Simulation summary

When Zr2C in P-3m1 is calculated with r2SCAN+rVV10, the density ρ is 6.24 g/cm^3, the decomposition energy (negative if stable) is 45 meV per atom, the E$_{coh}$ per atom is 7.27 eV atom⁻¹ and the density of states at the Fermi energy is 0.50 per eV per atom.
When cubic Ge$_2$In$_2$O$_7$ is calculated with DFT-HSE06, the theoretical band-gap energy is 3.1 eV. Experimentally, Ge2In2O7 (C2/m) has a band gap of 4.43 eV.
We ran DFT-HSE06 on orthorhombic Se$_4$SrTm$_2$ in Pnma (remark: 4f levels left out) and found that its theoretical min. direct gap is 2.18 eV and its theoretical SOC-corrected band gap is 2.09 eV.
When a neutral O monovacancy in rhombohedral Al$_{10}$MgO$_{20}$Zn$_4$ in R3m (oxygen chemical potential at its upper limit) is calculated with DFT-r2SCAN, the defect formation enthalpy ΔH$_f$ is 5.5 eV.
When orthorhombic Na$_7$O$_6$P in Pna2$_1$ is calculated with DFT-PBEsol, the E$_f$ is -1.8 eV atom⁻¹.
When MnTi4GeO12 in Cmmm is calculated with r2SCAN+U, the maximum local magnetic moment is 2.59 Bohr magnetons, the magnetisation μ$_{0M}$ is 0.00 T and the E(lowest non-FM order) − E(FM) is -4 meV per magnetic atom.
We ran DFT-r2SCAN on monoclinic Hf$_4$S$_{12}$Sc$_2$Sr in C2/m and found that its magnetization M is 0.0 μB per atom.
When triclinic LiMo$_{16}$O$_{56}$RuZn$_6$ in P1 is calculated with DFT-r2SCAN, the E$_f$ is -1.9 eV atom⁻¹.